DFT results

With DFT-HSE06, we obtain for a (0 0 1) slab of Zr₈CN₂ (space group C2/m) (t_film = 9.7 Å) an electronic density of states near the Fermi level (within about 0.2 eV) of 0.789 states/eV per atom.
With DFT-HSE06, we obtain for pyrite-type GeN₂ a computed Eg of 3.9 eV.
Calculations on Ta3TiC2Sn2 (space group P3m1) with PET-OMat-S (machine-learned potential) yield a lowest q = 0 optical phonon frequency ν_opt (minus sign if imaginary) of 54.64 cm^-1.
With SCAN+rVV10, we obtain for Bi substituting for Mg in MgTe (space group F-43m) (1 in 16) a M_tot per cell of 1 μ_B and a largest atomic spin magnetic moment of 0.237 μ_B.
Calculations on a (1 1 0) slab of Ga₂Ir₃La₃ (space group Cmcm) (t_film = 7.8 Å) with DFT-PBEsol yield a vacuum work function of 3.0 eV.
With DFT-r2SCAN, we obtain for NbZr₃HfN₅ (space group I4mm) a cell volume per atom of 12 Å3/atom.
Calculations on a neutral As vacancy (site 1 of 2) in Nb8As3P5 (space group Cmm2) (32-atom cell) with DFT-HSE06 yield an electronic density of states near the Fermi level (within about 0.4 eV) of 0.253 states/eV per atom.
With DFT-PBEsol, we obtain for scrutinyite (PbO₂) a K0 of 111 GPa. Experimentally, it has a bulk modulus of 141 GPa (II).